Simulation summary

Formula & System & Method & Remark & Result \\
\hline
Al2O3 layer on the (0001) surface of GaN & N atom (bonded to 3 Ga at 1.84 to 1.87 Å; 2.0 Å from the defect's centre; 4.2 Å into the GaN from the interface at the Ga face (0001) of GaN) at a Ga vacancy (charge +2; spin moment 1 μB; 3.4 Å into the GaN from the interface at the Ga face (0001) of GaN) in a stack & PBEsol ΔSCF on HSE06 geometries & atoms' shifts narrowly missed their lab check; one small model of the interface; the glass has partly ordered; includes a wider rearrangement of the stack; atoms move off their sites & final-state (screening) part of the N 1s shift (relative to the mean line inside the GaN without the defect) -0.12 eV \\
SiO2/Si3N4 & N atom (bonded to 3 Si at 1.71 to 1.76 Å; 6.6 Å from the defect's centre; 2.9 Å into the amorphous Si3N4 from the interface) at interstitial O (charge -2; 0.8 Å into the amorphous SiO2 from the interface) in a stack & PBEsol ΔSCF on HSE06 geometries & atoms' shifts narrowly missed their lab check; one small model of the interface; atoms move off their sites & final-state (screening) part of the N 1s shift (relative to the mean line inside the amorphous Si3N4 without the defect) 0.19 eV \\